First-principles data

r2SCAN+D3(BJ) gives orthorhombic Zr4NiPd3Bi4 (Fmm2, No. 42) (remark: doubtful: the cell and its end members may not have kept one structure) an energy of mixing ΔE_mix (reference states: ZrNiBi and ZrPdBi, both in space group Pmma) of 12.82 meV per atom.